* reaction Ir(MeCp)(chd)(g) + 9/2 CH3OH(g) → Ir(s) + 6 C2H4(g) + 9/2 HCHO(g), chd: 1,3-cyclohexadiene: ωB97M(2) with measured sublimation enthalpies (remark: the same calculation in ωB97M-V missed its lab check) reaction enthalpy ΔH at T = 298 K 6.27 eV
* reaction WCl5(g) + 5/2 chd(g) → W(s) + 5/2 C6H6(g) + 5 HCl(g), chd: 1,3-cyclohexadiene: ωB97M-V with measured sublimation enthalpies (remark: this method missed its lab check) reaction enthalpy ΔH at T = 298 K -0.87 eV
* reaction Ru(chd)(CO)3(g) + Al(C2H5)3(g) → RuAl(s) + chd(g) + 3 C2H4(g) + 3 CO(g) + 3/2 H2(g), chd: 1,3-cyclohexadiene: ωB97M(2) with measured sublimation enthalpies and rev-vdW-DF2's formation energy of the solid (remark: the same calculation in ωB97M-V missed its lab check) reaction enthalpy ΔH at T = 298 K 3.52 eV
* reaction Pt(MeCp)(CH3)3(g) + 41/4 O2(g) → Pt(s) + 9 CO2(g) + 11/2 H2(g) + 5/2 H2O(g): CCSD(T) with measured sublimation enthalpies reaction enthalpy ΔH at T = 298 K -44.64 eV
* reaction 5 Mo(N(CH3)2)4(g) + 3/2 Si2H6(g) → Mo5Si3(s) + 29/2 HN(CH3)2(g) + 11/2 CH3NCH2(g): ωB97M-V with measured sublimation enthalpies and rev-vdW-DF2's formation energy of the solid (remark: this method missed its lab check) reaction enthalpy ΔH at T = 298 K -10.08 eV
* reaction Ru(PhEt)(chd)(g) → Ru(s) + PhEt(g) + chd(g), PhEt: ethylbenzene, chd: 1,3-cyclohexadiene: ωB97M-V with measured sublimation enthalpies (remark: this method missed its lab check) reaction enthalpy ΔH at T = 298 K -1.12 eV
* the reaction 1/2 [ScCl3]2(g) + 5/6 Si3H8(g) → ScSi(s) + 3/2 SiCl2(g) + 10/3 H2(g): ωB97M(2) with measured sublimation enthalpies and rev-vdW-DF2's formation energy of the solid (remark: the same calculation in ωB97M-V missed its lab check) reaction enthalpy ΔH at T = 298 K 2.94 eV
* reaction Ni(EtCp)2(g) + 37 O3(g) → Ni(s) + 14 CO2(g) + 37 O2(g) + 9 H2O(g): ωB97M-V with measured sublimation enthalpies (remark: this method missed its lab check) reaction enthalpy ΔH at T = 298 K -150.22 eV
* reaction MoH2Cp2(g) + 5 O2(g) → Mo(s) + 10 CO(g) + 6 H2(g): ωB97M(2) with measured sublimation enthalpies (remark: the same calculation in ωB97M-V missed its lab check) reaction enthalpy ΔH at T = 298 K -13.54 eV
* reaction Rh(MeCp)(chd)(g) + 33/4 CH3OH(g) → Rh(s) + 33/4 CO(g) + 12 CH4(g), chd: 1,3-cyclohexadiene: CCSD(T) with measured sublimation enthalpies reaction enthalpy ΔH at T = 298 K -3.74 eV